Formula & Space group & Case & Theory & Work function [eV] \\
\hline
MgHfZn(100) surface & P4/nmm & 9.6 Å thick layer & BEEF-vdW & 3.76 \\
Rh3Pd(110) surface & P4/mmm & 7.6 Å thick layer & PBEsol & 5.23 \\